DFT results

r²SCAN+rVV10 predicts that GaLuO3 (space group P6_3cm) has a frequency of the lowest Γ-point optical mode of 76 1/cm and an ω_max(Γ) with LO–TO splitting of 726 1/cm.
r2SCAN gives Pb7Na (space group Fm-3m) a magnetization M of 0.0 μ_B/atom.
HSE06 predicts that AlSr2H7 (space group C2/c) has a calculated band gap Eg of 4.1 eV.
r2SCAN gives Heusler FeCo2Ge (space group Fm-3m) a spectral width of the transparent region above the lowest plasmon frequency of 0.08 eV, a hyperbolic bandwidth of 0.00 eV, a CIELAB chroma of 20, a L* colour parameter of 84, an a* value of -13 and a CIE b* of 15.
r2SCAN predicts that Fe10ScSi2 (space group Immm) has a largest atom-resolved magnetic moment of 2.81 μB, a magnetization of 1.69 T, an absolute spin polarisation at the Fermi level of 17 % and an energy gain of the FM state over the most stable alternative spin configuration of 156 meV per magnetic atom.
r2SCAN predicts that Fe5Co2 (space group R-3m) has a G-modulus of 109 GPa and a tensile modulus of 276 GPa.
phonons alone in r²SCAN, at 300 K predicts that Ti4N5 (space group I4/m) has an electron λ_mfp (300 K, r2SCAN, any SOC correction applied) of 2.9 nm and a ρph(300 K) from r2SCAN with any SOC correction of 78.27 micro-ohm cm.
r2SCAN gives the MoHfC2(20-23) surface (space group P6_3/mmc) a γ_surf of 2.8 J/m2.
r²SCAN+rVV10 predicts that InCuP2Se6 (space group R-3) has a compression modulus of 30 GPa.
r2SCAN predicts that NbMo2C2 (space group R-3m) has a r2SCAN square-wire resistivity ρ (w = 8 nm, T = 300 K, any SOC correction included) of 30.1 micro-ohm cm, an electron transport relaxation time τtr at room temperature (Drude model, r2SCAN, incl. any SOC correction) of 5.5 fs, a phonon contribution to the resistivity at 77 K from Ziman's formula with the r2SCAN functional and any spin-orbit coupling (SOC) correction of 3.31 micro-ohm cm, a r2SCAN plasma energy including any spin-orbit correction of 5.88 eV, a relative increase in electron-phonon resistivity with temperature at room temperature in r²SCAN (spin-orbit correction included, if any) of 0.401 % per K and a r2SCAN electrical resistivity anisotropy ratio (max/min, including any SOC correction) of 1.58.
r²SCAN with independent particles and HSE06's gap, at 589 nm predicts that TiBaOF4 (space group Pbcm) (gap: HSE06, wavelength: 589, thickness: 500) has a refractive index n at 589 nm (below the direct band gap) of 1.74 and a birefringence at 589 nm (if below the direct band gap) of 0.124.
r2SCAN predicts that Al4GaCuSe8 (space group P-42m) has a G-modulus of 27 GPa and a tensile modulus of 67 GPa.
HSE06 gives Be2SnSiSb4 (space group I-4) a calculated band gap Eg of 0.5 eV.
r2SCAN gives Ga3Ca2Ge (space group Pmm2) a magnetization M of 0.0 μ_B/atom.
G0W0 from r²SCAN gives Zn2NiTi3 (space group P4mm) a hot-electron lifetime at 2 eV (G0W0) of 3.25 fs, a G0W0 electron inelastic scattering length at 2 eV of 0.7 nm, a G0W0 electron inelastic scattering length at 5 eV of 0.4 nm, a quasihole lifetime at 2 eV from one-shot GW of 5.8 fs and a hole IMFP at 2 eV (G0W0) of 0.7 nm.
r²SCAN with the gap of G0W0 from r²SCAN, with independent particles gives ZrSrNaSbO6 (space group F-43m) (gap: G0W0, wavelength: 193, period: 100, width: 30, height: 150) a film RI at 193 nm of 2.22 and an imaginary part of the film's refractive index at 193 nm of 0.00.
r²SCAN+U predicts that CuHgMn2O6 (space group P1) has a magnetization M of 0.0 μ_B/atom.
r2SCAN gives rhombohedral Zn2GeO4 a magnetization M of 0.0 μ_B/atom.
r2SCAN gives Ti2BN (space group Cmcm) a ρ of 4.96 g/cm³, a decomposition energy ΔEd (compound minus competing phases) of 19 meV/atom, a cohesion energy of 6.53 eV atom⁻¹ and a DOS at EF of 0.34 per eV per atom.
r2SCAN predicts that YCo2B2 (space group I4/mmm) has a ρ of 6.46 g/cm³, a decomposition energy ΔEd (compound minus competing phases) of -48 meV/atom, a cohesion energy of 5.72 eV atom⁻¹ and a DOS at EF of 0.30 per eV per atom.
r²SCAN, of the electrons alone, at long wavelengths predicts that Sn2Sc2O7 (space group P2_1/c) has an optical anisotropy Δn of 0.063 and an optical refractive index of 1.960.
HSE06 gives V2TiO4 (space group Imma) (temperature: 300, grain: 50) (remark: without scattering by spins) a κL along the highest-κL direction (BTE, HSE06, 300 K) of 20.65 W/m·K, an average lattice thermal conductivity without isotope scattering at room temperature from the Boltzmann transport equation using HSE06 of 13.05 W/m·K, a lattice contribution to the a-axis thermal conductivity at room temperature (HSE06 + BTE) of 8.40 W/m·K, a phononic thermal conductivity κph parallel to the crystallographic b axis at room temperature from the BTE at the HSE06 level of 20.65 W/m·K and a κL along c at room temperature (HSE06, phonon BTE) of 9.95 W/m·K.
r²SCAN, for the best-conducting or the mean polarisation gives Heusler AlZrCo2 (remark: above a zero of ε1 at 1.07 eV that is too damped to count) a ħω_p of the lowest plasmon (most conductive polarisation or polarisation average) of 16.03 eV.
HSE06 predicts that AlInSeS2 (space group Cc) has a calculated band gap Eg of 2.7 eV.